Simulation summary

formula  system  functional  remark  core-level Co 2p3/2 binding-energy shift (relative to the substrate's own line) [eV]
adsorbate-free Co (0001) facet  surface Co atom (bonded to 9 Co, and to Cl of the adsorbate; level with the adsorbate-free surface's top heavy atom; one of 6 alike) beside reacted MoOCl4 (split into Cl2MoO (on Co) and 2 × Cl (on Co)), at a coverage of 1.19/nm²  PBEsol ΔSCF on r²SCAN+rVV10 geometries  its lab check passed, but had no case like this; other products may be lower; about the mean of a spin-split line  -0.21
adsorbate-free (111) surface of CoSi2 with Si/Co/Si as its top three atomic layers  surface Co atom (bonded to 7 Si, and to N of the adsorbate; 0.6 Å below the adsorbate-free surface's top heavy atom) beside intact adsorbed Co(CO)3(NO), at a coverage of 0.91/nm²  PBEsol ΔSCF on r²SCAN+rVV10 geometries  its lab check passed, but had no case like this; at best metastable, as a reacted form is lower  0.02